c-Si, In_Si-Ga_Si pair, spin state with total moment 1 μB for defect charge -1 and 0 μB for defect charge -2 by HISS + one-dimensional multiphonon theory with HSE06 coupling (remark: the pair isn't bound at some charges; depends on where the coupling is taken; such values missed their lab check badly, and real capture can be far faster) => direct NMP electron capture cross section, 300 K, charge state -1 1.4e-18 cm²
baddeleyite-type HfO2, V_O-S_O pair, O sites: CN = 3 to Hf, d_avg = 2.08 Å, and CN = 3 to Hf, d_avg = 2.08 Å, M = 1 μB (q = -1), 0 μB (q = -2) by HISS + one-dimensional multiphonon theory with HSE06 coupling (remark: it has rearranged away from the named sites; one charge is never the lowest (negative U); such values missed their lab check badly, and real capture can be far faster) => direct NMP electron capture cross section, 300 K, charge state -1 4.4e-18 cm²
β-Si3N4 (P63/m), H_i-Ti_Si pair, μ_tot(q = 0) = 1 μB, μ_tot(q = -1) = 0 μB, q = -1 in a metastable atomic configuration by HISS + one-dimensional multiphonon theory with HSE06 coupling (remark: a lower electronic state was found; such values missed their lab check badly, and real capture can be far faster) => direct NMP electron capture cross section, 300 K, charge state 0 7e-15 cm²
wurtzite GaN (P63mc), Mg on Ga's site next to a vacancy of Ga, net spin 0 μB at charge 0 and 1 μB at charge -1, in a metastable form at charge -1 by HISS + one-dimensional multiphonon theory with HSE06 coupling (remark: such values missed their lab check badly, and real capture can be far faster) => direct NMP electron capture cross section, 300 K, charge state 0 1.1e-16 cm²
tetragonal SrTiO3, Co_Ti center, spin state with total moment 2 μB for defect charge +1 and 1 μB for defect charge 0 by HSE06 + one-dimensional multiphonon theory (remark: the same atoms are lower as another defect; the spin is unsure; depends on the cell's size; may include a distortion of the host itself; such values missed their lab check badly, and real capture can be far faster) => direct NMP hole capture cross section, 300 K, charge state 0 3.7e-16 cm², direct NMP hole capture cross section, 150 K, charge state 0 4e-16 cm², direct NMP hole capture cross section, 450 K, charge state 0 3.7e-16 cm², hole trapping coefficient at room temperature via direct multiphonon emission, trap charge state 0 prior to capture 2.4e-09 cm³/s, activation energy of the hole capture cross section near 300 K for charge state 0 0.00 eV
InGaZnO4 (P2/m), Al on Ga's site next to Li on Zn's site, with its cations ordered, net spin 2 μB at charge +1 and 1 μB at charge 0 by DD-r²SCAN + one-dimensional multiphonon theory with HSE06 coupling (remark: the pair isn't bound at some charges; from an extrapolated curve; near or past the s-wave limit, so it only shows fast capture; such values missed their lab check badly, and real capture can be far faster) => direct NMP hole capture cross section, 300 K, charge state 0 2.4e-14 cm²
HfSiO4 (I41/amd), Mn on Hf's site, net spin 5 μB at charge +2 and 4 μB at charge +1 by HISS + one-dimensional multiphonon theory with HSE06 coupling (remark: the spin is unsure; one vibration describes it poorly; the carrier changes its orbital on the way; from an extrapolated curve; such values missed their lab check badly, and real capture can be far faster) => direct NMP hole capture cross section, 300 K, charge state +1 7.6e-22 cm²
zinc-blende GaAs (F-43m), Rh on Ga's site, net spin 2 μB at charge 0 and 3 μB at charge -1 by HSE06 + one-dimensional multiphonon theory (remark: the spin is unsure; the carrier changes its orbital on the way; from an extrapolated curve; other routes probably dominate; such values missed their lab check badly, and real capture can be far faster) => direct NMP hole capture cross section, 300 K, charge state -1 1.2e-19 cm², direct NMP hole capture cross section, 150 K, charge state -1 3e-22 cm², direct NMP hole capture cross section, 450 K, charge state -1 3.7e-18 cm², hole trapping coefficient at room temperature via direct multiphonon emission, trap charge state -1 prior to capture 1.9e-12 cm³/s, activation energy of the hole capture cross section near 300 K for charge state -1 0.23 eV
3C-SiC, Co_Si center, spin state with total moment 4 μB for defect charge -1 and 3 μB for defect charge -2 by r²SCAN + one-dimensional multiphonon theory with HSE06 coupling (remark: the spin is unsure; other routes probably dominate; such values missed their lab check badly, and real capture can be far faster) => direct NMP electron capture cross section, 300 K, charge state -1 8.3e-24 cm²
zircon (ZrSiO4), V_Zr center, μ_tot(q = 0) = 0 μB, μ_tot(q = -1) = 1 μB, q = -1 in a metastable atomic configuration by HSE06 + one-dimensional multiphonon theory (remark: a lower electronic state was found; one charge is never the lowest (negative U); the carrier changes its orbital on the way; near or past the s-wave limit, so it only shows fast capture; such values missed their lab check badly, and real capture can be far faster) => direct NMP hole capture cross section, 300 K, charge state -1 3.1e-13 cm², direct NMP hole capture cross section, 150 K, charge state -1 6.6e-13 cm², direct NMP hole capture cross section, 450 K, charge state -1 1.9e-13 cm², hole trapping coefficient at room temperature via direct multiphonon emission, trap charge state -1 prior to capture 1.9e-06 cm³/s, activation energy of the hole capture cross section near 300 K for charge state -1 -0.03 eV
B1 MgO, Hf_Mg center, spin state with total moment 0 μB for defect charge +2 and 1 μB for defect charge +1 by HISS + one-dimensional multiphonon theory with HSE06 coupling (remark: the carrier changes its orbital on the way; from an extrapolated curve; other routes probably dominate; such values missed their lab check badly, and real capture can be far faster) => direct NMP electron capture cross section, 300 K, charge state +2 1e-16 cm²
α-quartz SiO2 (P3221), V_O-C_Si pair, μ_tot(q = 0) = 0 μB, μ_tot(q = -1) = 1 μB, q = 0 in a metastable atomic configuration by DD-r²SCAN + one-dimensional multiphonon theory with HSE06 coupling (remark: it has rearranged away from the named sites; such values missed their lab check badly, and real capture can be far faster) => direct NMP electron capture cross section, 300 K, charge state 0 7.7e-23 cm²